DFT results

Within ωB97M-V (Psi4, def2-TZVPD), the elimination of COF2 from (H3C)3Si-OCF3 is found to have a reaction barrier height ΔE‡ of 1.508 eV.